## α-quartz SiO₂ [#154], Naᵢ–Ge_{Si} complex, charge state +1
r²SCAN results
remark: such values missed their lab check
O 1s initial-state CLS (binding-energy scale, perfect-crystal reference) of one atom at a distance of 1.3 Å from the defect centre: 1.45 eV
O 1s initial-state CLS (binding-energy scale, perfect-crystal reference) of one atom at a distance of 2.1 Å from the defect centre: 1.03 eV
O 1s initial-state CLS (binding-energy scale, perfect-crystal reference) of one atom at a distance of 2.2 Å from the defect centre: 1.04 eV
Si 2p initial-state CLS (binding-energy scale, perfect-crystal reference) of one atom at a distance of 2.6 Å from the defect centre: 1.09 eV
O 1s initial-state CLS (binding-energy scale, perfect-crystal reference) of one atom at a distance of 2.6 Å from the defect centre: 1.30 eV
O 1s core-electron binding energy shift ΔCEBE referenced to defect-free bulk (initial-state model, mean of 2 atoms at a distance of 2.9 Å from the defect centre): 1.23 eV

## monoclinic HfO₂, Oᵢ–Sn_{Hf} complex, charge state -2
r²SCAN results
remark: such values missed their lab check
O 1s initial-state CLS (binding-energy scale, perfect-crystal reference) of one atom at a distance of 3.1 Å from the defect centre: -0.45 eV
O 1s initial-state CLS (binding-energy scale, perfect-crystal reference) of one atom at a distance of 3.2 Å from the defect centre: -0.56 eV
O 1s initial-state CLS (binding-energy scale, perfect-crystal reference) of one atom at a distance of 3.3 Å from the defect centre: -0.42 eV
O 1s initial-state CLS (binding-energy scale, perfect-crystal reference) of one atom at a distance of 3.4 Å from the defect centre: -0.03 eV
O 1s initial-state CLS (binding-energy scale, perfect-crystal reference) of one atom at a distance of 3.6 Å from the defect centre: -0.56 eV
initial-state O 1s core-level binding-energy shift relative to the perfect crystal (single atom 3.7 Å from the defect center, lower value of the 2 inequivalent sites at that distance): -0.65 eV

## α-Al2O3 [R-3c], Zn on Al's site next to a vacancy of O, charge -1
r²SCAN results
remark: such values missed their lab check
O 1s core-electron binding energy shift ΔCEBE referenced to defect-free bulk (initial-state model, mean of 2 atoms at a distance of 2.4 Å from the defect centre): -0.80 eV
initial-state O 1s core-level binding-energy shift relative to the perfect crystal (single atom 2.5 Å from the defect center, lower value of the 2 inequivalent sites at that distance): -1.06 eV
initial-state ΔEB(O 1s) w.r.t. perfect crystal (one atom at r = 2.5 Å from defect center, higher-valued of 2 site types at this r): -0.99 eV
O 1s initial-state CLS (binding-energy scale, perfect-crystal reference) of one atom at a distance of 2.7 Å from the defect centre: -0.16 eV
initial-state O 1s core-level binding-energy shift relative to the perfect crystal (single atom 2.8 Å from the defect center, lower value of the 2 inequivalent sites at that distance): -0.27 eV
initial-state ΔEB(O 1s) w.r.t. perfect crystal (one atom at r = 2.8 Å from defect center, higher-valued of 2 site types at this r): -0.21 eV